Calculated properties

Q: What does r²SCAN shifted to the HSE06 gap give for Tl2YNpO8 (Cmmm, No. 65)?
A: The refractive index along the a axis at 589 nm is 2.45, the real part of the refractive index for E ∥ b at 589 nm is 2.17 and the refractive index for 589 nm light polarised parallel to the c-axis is 2.44.

Q: What does r²SCAN+rVV10 give for Rb2MnCrS4 (Fddd)?
A: The Mn quadrupolar coupling constant CQ (absolute value) is 26.7 MHz, the highest Mn NQR frequency is 8.00 MHz, the main component Vzz of the EFG tensor at Cr is 0.78 ×10²¹ V/m², the chromium electric field gradient (EFG) asymmetry parameter is 0.86, the Cr quadrupolar coupling constant CQ (absolute value) is 2.83 MHz and the highest Cr NQR frequency is 1.58 MHz.

Task: estimate the r²SCAN result for CoIr2Pd (R-3m).
Answer: real part ε1 of the complex permittivity for 633 nm light -27 and imaginary relative permittivity (2nk) at 633 nm 27

Task: estimate the r²SCAN+rVV10 result for CsCrP2Se6S (C2, No. 5).
Answer: Cr quadrupolar coupling constant CQ (absolute value) 1.89 MHz, highest Cr NQR frequency 0.945 MHz, main component Vzz of the EFG tensor at P 3.28 ×10²¹ V/m², phosphorus electric field gradient (EFG) asymmetry parameter 0.16, main component Vzz of the EFG tensor at S -20.2 ×10²¹ V/m² and sulfur electric field gradient (EFG) asymmetry parameter 0.67

Q: What does r²SCAN give for Ta4Nb5Rh2 (C2/m)?
A: The mean net atomic charge of Ta from Bader analysis is 0.27 e, the mean net atomic charge of Nb from Bader analysis is 0.33 e and the mean net atomic charge of Rh from Bader analysis is -1.35 e.

Task: estimate the r²SCAN result for RhCu2Au (P4/mmm, No. 123).
Answer: closest Rh–Cu contact distance 2.56 angstrom and closest Cu–Au contact distance 2.65 angstrom

Q: What does r²SCAN+U+rVV10 give for cobalt fluoride hydroxide (Co(OH)F) (R3m, No. 160)?
A: The 2p-projected electron count per F site in the occupied bands is 5.7 and the occupied F 2p band center relative to the valence band maximum is -4.42 eV.

Task: estimate the HSE result for La2TiS5 (Pnma).
Answer: calculated direct band gap 1.64 eV and calculated Eg (with SOC) 1.63 eV